tetragonal CHN by HSE06+BSE → electron–hole binding energy of the lowest direct excitonic state 4.712 eV, lowest dipole-allowed exciton energy 5.002 eV, index of refraction at 589 nm (excitons included) 1.597
cubic lithium hexahydridoplatinate(IV) [Fm-3m], (001)-plane biaxial strain: +3.6% by CHGNet 0.3.0 (machine-learned potential) → V/N 8.6 Å^3/atom
Rb2CuAuC4 [Pmmm], at 1.5 GPa by PBEsol → calculated Eg 1.45 eV
rhombohedral ordered In₀.₈Al₀.₂P₀.₂As₀.₈ [R3m], -2% uniaxial strain parallel to [11-20] by PET-OMat-S (machine-learned potential) → lowest zone-centre optic mode frequency (negative when imaginary) 32.95 cm⁻¹
orthorhombic Al5 As5 In1 P1 [Pmm2], 2 GPa by PBEsol → lowest zone-centre optic mode frequency (negative when imaginary) 49.17 cm⁻¹, average lattice thermal conductivity at room temperature 23.45 W/(m·K), κl,avg (300 K, no isotope scattering) 23.46 W/(m·K)
cubic Pt1 Rh1 Si1 [F-43m] by SCAN → formation energy per atom -0.99 eV atom⁻¹
alpha-Zr₂N₂S by PET-OMAD-S (machine-learned potential) → bulk modulus B0 163 GPa
cubic Gd3 O1 Sc1 [Pm-3m] by MACE-MPA-0 (machine-learned potential) (remark: not the ground state; without LO-TO splitting) → highest phonon wavenumber at q = 0 (without LO–TO splitting) 315 cm⁻¹
cubic Pb2 Pt1 [Fm-3m] by HSE12s+SOC → V/N 25.1 Å^3/atom
monoclinic As1 Au1 O4 [C2/c] by N12-SX → calculated Eg 3.90 eV
orthorhombic Co3 P4 Ru1 Y2 [C222] by r²SCAN → V/N 14.2 Å^3/atom
tetragonal Ag2 Ba1 Se4 Si1 [I-42m] by r²SCAN → me* 0.18 m₀
hexagonal Ag1 Ga3 Sr2 [P-6m2] by PBEsol → V/N 24.9 Å^3/atom
Ba2TaO4 [I4/mmm], at 2 GPa by r²SCAN (remark: without LO-TO splitting) → highest phonon wavenumber at q = 0 (without LO–TO splitting) 561 cm⁻¹
trigonal ordered Ge₀.₂₅Si₀.₇₅ [P3m1], (0001)-plane biaxial strain: +1.2% by LAK → calculated Eg 0.98 eV
CdSnPAs [I212121] by HSE06 → calculated Eg (direct) 0.697 eV